1. amorphous In-Zn oxide (In:Zn = 5:1), In atom (neighbours O at 2.07, 2.14, 2.15, 2.15 and 2.19 Å; nearest metal Zn at 3.02 Å; 2.54 Å from the defect) at an O vacancy (charge +2; the missing O was bonded to 2 In and 1 Zn; nearest metals Zn at 2.1 Å, In at 2.5 Å, In at 2.5 Å, Zn at 2.6 Å and In at 3.4 Å): HSE06 ΔSCF on r2SCAN geometries (remark: not checked against measurements; a learned potential made the glass; without the cell's charged background, about 0.2 eV higher per unit of positive charge) In 3d core-level binding energy shift relative to the In average in the defect-free film -0.02 eV
2. TiO2-terminated tetragonal SrTiO3 (001), originally clean, after adsorbing 5.0 HF per square nanometre, 1.21 nm² cell: r2SCAN+rVV10 (remark: a rebuilt layer, which a real surface needn't reach; from a provisional projection) ⟨ICOHP⟩ of H–O bonds, added H bound to 1 O -9.13 eV, mean ICOBI per H–O bond, added H with 1 O neighbours 0.76
3. cubic zinc selenide, nitrogen at the selenium position complexed with aluminum at the zinc position (N_Se–Al_Zn), charge 0, C3v symmetry, local vibrational mode: the highest of 4, shared by the defect's Al and N: DFT-r2SCAN fraction of the mode's kinetic energy localized on the defect's N atom 0.75, fraction of the mode's kinetic energy localized on the defect's Al atom 0.25, angle between ⟨111⟩ and the displacement of the defect N atom 0 °
4. amorphous In-Ga oxide (In:Ga = 2:1), Ga atom (bonded to 5 O; 3.93 Å from the defect) at an O vacancy (charge 0; the missing O was bonded to 4 In; nearest metals In at 1.8 Å, In at 2.1 Å, In at 2.3 Å, In at 2.7 Å and Ga at 3.7 Å): HSE06 on r2SCAN geometries (remark: such values missed their lab check; a learned potential made the glass; the sign means little, as η is near 1) nuclear quadrupole coupling constant C_Q of ⁷¹Ga 12.5 MHz
5. C [Fd-3m], Cl on C's site, net spin 3 μB at charge 0 and 2 μB at charge -1: HISS (remark: the spin is unsure) ΔQ in the one-dimensional configuration coordinate diagram (0/-1) 1.07 amu^½ Å, largest single-atom relaxation between charge states 0 and -1 0.13 Å
6. α-quartz SiO2 [P3221], S on O's site next to interstitial Na, charge 0, spin 1/2, about C1 symmetry, nucleus: S with 2 Si at 2.06 to 2.24 Å and 1 Na at 2.69 Å, part of the defect, 2.24 Å from the atom with the most spin: DFT-HSE06 (remark: the isotropic part lacks core polarization) ³³S hfcc a_iso 12.9 MHz, ³³S axial hyperfine coupling constant b (where A∥ = a + 2b) 2.86 MHz
7. β-Si3N4(0001) surface terminated with 6.0 NH2 and 6.0 NH per nm², band of the umbrella of CH3 bonded to C (mixed with the wag of CH2 bonded to C and N; 2 modes per cell) at the reacting site before the step N-Hf(NH2)(NEtMe)2* + NH3 → N-Hf(NH2)2(NEtMe)* + HNEtMe (earlier: Hf(NEtMe)4 binds at N-H and loses NEtMe as HNEtMe, then NH3 replaces the grafted group's NEtMe with NH2, releasing HNEtMe), 1.5 nm² cell: rev-vdW-DF2 (remark: such values missed their lab check in r2SCAN+rVV10) mean harmonic wavenumber weighted by IR intensity 1342 cm⁻¹
8. reaction TiCpCl3* + H* → TiCpCl2* + HCl* on Si-terminated C54-TiSi2(111) precovered with 13.9 H per nm², 1.36 nm² cell: harmonic transition-state theory on RPBE//rev-vdW-DF2 (remark: the surface itself rearranges; may include a further rebuilding of the surface; may be too fast, as any rise to the separated fragments isn't counted) log₁₀(k_1/s⁻¹), forward step, per site with θ = 1 for each adsorbed reactant, T = 200 °C -2.8, log₁₀(k_1/s⁻¹), forward step, per site with θ = 1 for each adsorbed reactant, T = 300 °C 0.0, log₁₀(k_1/s⁻¹), forward step, per site with θ = 1 for each adsorbed reactant, T = 400 °C 2.0
9. MgO2Zn [Pmc21], sodium at the magnesium position (Na_Mg), an ordered alloy: DFT-r2SCAN QTAIM charge of the Na atom with the defect in the -1 charge state 0.85 e
10. In-Ga-O in the amorphous phase (In:Ga at. ratio 1:5), Ga atom (bonded to 4 O at 1.81 to 1.90 Å), defect-free, quenched sample 5: DFT-r2SCAN (remark: such values missed their lab check; a learned potential made the glass) nuclear quadrupole coupling constant C_Q of ⁷¹Ga -10.1 MHz, electric field gradient asymmetry parameter 0.06
11. amorphous HfO2 with 6.7 F per nm², C atom (bonded to 2 H, C and Al; C-C 1.54 Å, C-Al 2.01 Å) of intact adsorbed AlEt3, coverage 0.84 per nm²: r2SCAN+rVV10 (remark: one small patch, and a learned potential made the glass; the surface is metastable, as it has a lower form) d_C-H 1.10 Å, height relative to the topmost heavy atom of the surface before adsorption -0.8 Å
12. wurtzite AlN [P63mc], S on N's site next to Ti on Al's site, charge 0, spin 1, about C3v symmetry: r2SCAN on HSE06 geometries combined contribution of all aluminum atoms to the net spin magnetisation 0.24 electrons, combined contribution of all nitrogen atoms to the net spin magnetisation 0.24 electrons, combined contribution of all sulfur atoms to the net spin magnetisation 0.08 electrons, combined contribution of all titanium atoms to the net spin magnetisation 1.43 electrons
13. a-InGaZnO4 (cooling rate 270 K/ps), In atom (bonded to 5 O; 3.32 Å from the defect) at an O vacancy with one H 4.0 Å away (charge -1; as H on metal; the missing O was bonded to 2 In and 1 Ga; the metals nearest to the vacant site are Zn at 1.7 Å, In at 2.0 Å, In at 2.5 Å, Zn at 3.0 Å and Ga at 3.5 Å): LAK on r2SCAN geometries (remark: such values missed their lab check, which had only other elements; a learned potential made the glass; it may ionize in a larger cell; metals trap two of the electrons, and in HSE06 such forms are almost never as stable as charge +1) C_Q(¹¹⁵In) 217 MHz
14. adsorbed CHCHCHC on Ir(100): rev-vdW-DF2 (remark: this method missed its lab check) reaction energy of formation from gaseous CH4 and gaseous H2 3.14 eV
15. cubic lanthanum oxide, indium at the lanthanum position (In_La), on the 8a site with 6 O neighbours at a mean 2.45 Å: DD-RSH-CAM In–O nearest-neighbour bond length for charge +2 2.11 Å, In dopant offset from the lattice site at q = +2 0.38 Å, In–O nearest-neighbour bond length for charge 0 2.28 Å, In dopant offset from the lattice site at q = 0 0.00 Å, In–O nearest-neighbour bond length for charge -2 2.75 Å, In dopant offset from the lattice site at q = -2 0.04 Å
16. zinc-blende boron nitride, oxygen at the nitrogen position complexed with carbon at the boron position (O_N–C_B), charge -1, spin 1/2, about Cs symmetry, nucleus: B with 4 N at 1.52 to 1.59 Å, 2.11 Å from the atom with the most spin, mean of 2 alike: DFT-HSE06 nuclear quadrupole coupling constant of ¹¹B 0.33 MHz, asymmetry parameter η 0.88, Voronoi spin population of the atom 0.014 electrons, atomic s spin population ρ_s (PAW sphere) 0.002 electrons, p contribution to the site's PAW-sphere spin magnetisation 0.001 electrons